Ga2Ag7Ti3 (space group P4/mmm) by r²SCAN+rVV10 → density 8.80 g/cm3, energy relative to the most stable decomposition products 45 meV atom⁻¹, crystal binding energy relative to isolated atoms 3.76 eV/atom, N(EF) 0.50 per eV per atom
ZnCaSi (space group F-43m) by r2SCAN → density 3.53 g/cm3, energy relative to the most stable decomposition products 239 meV atom⁻¹, crystal binding energy relative to isolated atoms 3.03 eV/atom, N(EF) 0.09 per eV per atom
Ga4N2H5Cl9 (space group P1) by r²SCAN+D4 → density 2.65 g/cm3
OsLa2N4 (space group I4/mmm) by r2SCAN → density 9.00 g/cm3, energy relative to the most stable decomposition products 24 meV atom⁻¹, crystal binding energy relative to isolated atoms 5.94 eV/atom, N(EF) 0.33 per eV per atom
ScTh5Si4 (space group P4/m) by r2SCAN → density 8.78 g/cm3, energy relative to the most stable decomposition products 23 meV atom⁻¹, crystal binding energy relative to isolated atoms 5.93 eV/atom, N(EF) 0.96 per eV per atom
Nb2NaCS2 (space group P-3m1) by r2SCAN → density 5.05 g/cm3, energy relative to the most stable decomposition products 19 meV atom⁻¹, crystal binding energy relative to isolated atoms 5.73 eV/atom, N(EF) 0.22 per eV per atom
Pb3MgNb2O9 (space group C2/m) by r2SCAN → density 8.15 g/cm3, crystal binding energy relative to isolated atoms 5.52 eV/atom [measured: Pb3MgNb2O9 (Pm-3m): density = 7.8 g/cm³ (296 K, unpoled)]
BiNbSiO6 (space group P312) by r²SCAN+rVV10 → density 6.55 g/cm3, crystal binding energy relative to isolated atoms 5.95 eV/atom